Calculated properties

r2SCAN+rVV10 predicts that one Nb atom on free-standing monolayer 1H-WSe2 with O in place of one Se of the upper face (remark: not checked against measurements; a trap on the path costs more to leave; from below, a trap on the path costs more to leave; the highest hop lies on one face, not in the crossing; assumes that the spin changes freely) has a barrier to pass through the sheet from where it lands (from above) of 1.10 eV and a barrier to pass through the sheet from where it lands (from below) of 0.58 eV. RPBE-D3(0) on r2SCAN+rVV10 geometries predicts that one S atom on free-standing graphene with a six-atom hole (one ring) whose 6 rim atoms each carry one H (remark: r2SCAN+rVV10 missed the one such barrier measured; a trap on the path costs more to leave; partly strain, at r2SCAN+rVV10's lattice constant) has a barrier to pass through the sheet from where it lands of 1.10 eV. rev-vdW-DF2 on r2SCAN+rVV10 geometries gives one N atom on a suspended h-BN monolayer with a V_B whose 3 rim atoms are O-substituted (remark: r2SCAN+rVV10 missed the one such barrier measured; a trap on the path costs more to leave; the highest hop lies on one face, not in the crossing; the atom probably desorbs more easily than it passes; the top is a crossing of two spin states, not a saddle; changing places with one of the sheet's atoms may be far easier; partly strain, at r2SCAN+rVV10's lattice constant) a barrier to pass through the sheet from where it lands of 0.66 eV. rev-vdW-DF2 on r2SCAN+rVV10 geometries predicts that GaS monolayer, free-standing, with one top-side S point vacancy and one Pb atom (remark: not checked against measurements; assumes that the spin changes freely) has a barrier to pass through the sheet from where it lands (from above) of 2.57 eV and a barrier to pass through the sheet from where it lands (from below) of 1.53 eV.